Calculated properties

Compound & Space group & Functional & Remark & ΔE$_f$ [eV/atom] \\
\hline
Cu$_4$PtCo$_3$ & P2/m, #10 & r2SCAN & - & 0.06 \\
VNb$_4$TaC$_3$ & Cm, #8 & PBEsol & - & -0.54 \\
LaZr & Pm-3m & RPA@r2SCAN & - & 0.31 \\
InGaCa & P6$_3$/mmc, #194 & WC & doubtful: it includes the strain energy of another functional's geometry & -0.47 \\